Calculated properties

1. nickel monoxide (NiO) (P4_2/mmc, tetragonal): LDA mean density of states in a window of roughly ±0.4 eV centred on EF 0.515 states/eV per atom
2. HfTiMoCu (Imm2): HSE06 mean density of states in a window of roughly ±0.4 eV centred on EF 0.588 states/eV per atom
3. LaFeCo2 (C2/m): AM05 mean density of states in a window of roughly ±0.4 eV centred on EF 1.181 states/eV per atom, spin polarisation near the Fermi level -31.71 %, largest local spin magnetic moment μ_spin 2.131 Bohr magnetons
4. Mo3Rh5 (Amm2, orthorhombic): HISS+SOC mean density of states in a window of roughly ±0.4 eV centred on EF 0.469 states/eV per atom
5. NiPd2O4 (Cmmm, orthorhombic): GAM mean density of states in a window of roughly ±0.4 eV centred on EF 0.654 states/eV per atom
6. Mg6Ga3Si2Ge (C2, monoclinic), biaxial ε∥ = -0.8%, (001) plane: HISS mean density of states in a window of roughly ±0.4 eV centred on EF 0.151 states/eV per atom, E(ε) − E(0) 1.165 meV per atom, direction-averaged in-plane stress σip (positive for tension) -1.234 GPa
7. Hf3Sc3Ru4Ga2 (I4/mmm, tetragonal): r2SCAN mean density of states in a window of roughly ±0.4 eV centred on EF 0.280 states/eV per atom, highest Gamma-point phonon wavenumber of the calculated cell 291.0 cm-1, excess enthalpy over a mechanical mixture of P4/mmm Sc3Ru2Ga and P4/mmm Hf3Ru2Ga -63.05 meV per atom
8. MnNiTe4 (P2/m): r2SCAN+rVV10 mean density of states in a window of roughly ±0.4 eV centred on EF 0.469 states/eV per atom, spin polarisation near the Fermi level 27.01 %, highest Gamma-point phonon wavenumber of the calculated cell 230.4 cm-1, largest local spin magnetic moment μ_spin 3.719 Bohr magnetons
9. Hf2SnSe4Te2 (C2/m, monoclinic): r2SCAN+D3(BJ) mean density of states in a window of roughly ±0.4 eV centred on EF 0.178 states/eV per atom, Voigt–Reuss–Hill shear modulus 15.23 GPa, aggregate Young's modulus Y (VRH) 38.76 GPa, highest Gamma-point phonon wavenumber of the calculated cell 225.4 cm-1, isotropic Poisson ratio (VRH) 0.272
10. ordered Sr1.75Ca0.25As (R3m, rhombohedral): r2SCAN+SOC mean density of states in a window of roughly ±0.4 eV centred on EF 0.483 states/eV per atom
11. Ca3MgCu2 (P4/mmm, tetragonal): HSE06 mean density of states in a window of roughly ±0.4 eV centred on EF 0.613 states/eV per atom, highest Gamma-point phonon wavenumber of the calculated cell 202.3 cm-1
12. ordered HgSi0.25Ge0.75Te (P3m1, trigonal), biaxial ε∥ = -1.5%, (0001) plane: r2SCAN+SOC mean density of states in a window of roughly ±0.4 eV centred on EF 0.261 states/eV per atom, direction-averaged in-plane stress σip (positive for tension) -0.464 GPa
13. TaNbAu8 (Cmmm): TASK mean density of states in a window of roughly ±0.4 eV centred on EF 0.411 states/eV per atom
14. Cu2SiO4 (I-42d, tetragonal), biaxial ε∥ = +1.6%, (001) plane: LDA+U mean density of states in a window of roughly ±0.4 eV centred on EF 0.365 states/eV per atom, spin polarisation near the Fermi level -32.45 %, largest local spin magnetic moment μ_spin 0.698 Bohr magnetons
15. PtPdCo2Ni2 (Imm2, orthorhombic): PBEsol mean density of states in a window of roughly ±0.4 eV centred on EF 1.397 states/eV per atom, spin polarisation near the Fermi level -71.03 %, Voigt–Reuss–Hill shear modulus 85.78 GPa, aggregate Young's modulus Y (VRH) 228.7 GPa, highest Gamma-point phonon wavenumber of the calculated cell 404.5 cm-1, largest local spin magnetic moment μ_spin 1.875 Bohr magnetons
16. V3Zn6Al2Ga (C2/m), at 6 GPa: PBEsol mean density of states in a window of roughly ±0.4 eV centred on EF 0.379 states/eV per atom
17. NiSn2 (I4/mcm, tetragonal): PBEsol mean density of states in a window of roughly ±0.4 eV centred on EF 0.464 states/eV per atom, highest Gamma-point phonon wavenumber of the calculated cell 185.2 cm-1
18. V3Mo2 (Fmmm, orthorhombic): optB88-vdW mean density of states in a window of roughly ±0.4 eV centred on EF 1.057 states/eV per atom
19. Nb2Ru (C2/m, monoclinic): PBEsol mean density of states in a window of roughly ±0.4 eV centred on EF 0.884 states/eV per atom, highest Gamma-point phonon wavenumber of the calculated cell 258.2 cm-1
20. V2Se5 (C2/c, monoclinic): LDA mean density of states in a window of roughly ±0.4 eV centred on EF 0.805 states/eV per atom, spin polarisation near the Fermi level 9.00 %, largest local spin magnetic moment μ_spin 0.575 Bohr magnetons
21. HfPd2Al (I4/mmm, tetragonal): M06-SX mean density of states in a window of roughly ±0.4 eV centred on EF 0.374 states/eV per atom
22. InPbTe (C2/m): HISS mean density of states in a window of roughly ±0.4 eV centred on EF 0.127 states/eV per atom
23. WVSe3Te (P3m1, trigonal), constrained to the WMoSe3Te lattice: r2SCAN+D3(BJ) mean density of states in a window of roughly ±0.4 eV centred on EF 0.226 states/eV per atom, spin polarisation near the Fermi level -19.95 %, largest local spin magnetic moment μ_spin 1.131 Bohr magnetons
24. HfCu3S4 (P-43m, cubic): r2SCAN-L mean density of states in a window of roughly ±0.4 eV centred on EF 0.755 states/eV per atom